{"compound": "ZrO₂ (1 0 0)", "space_group": "P4₂/nmc, #137", "system": "7.2 Å thin film", "method": "GGA-PBEsol", "remark": "doubtful: the cells may differ in a second way, such as a distortion that only some of them made, so their differences needn't come from the stated change", "electron affinity [eV]": 2.53, "measured": "ZrO2 (phase not stated): electron affinity = 2.4 eV"}